First-principles data

According to HSE06, a neutral Ge-on-Se antisite defect (site 3 of 5) in Ge8SSe7 in Cm (32-atom cell) has a theoretical widest gap near the Fermi level of 0.495 eV and a theoretical gap between filled and empty levels of 0.495 eV.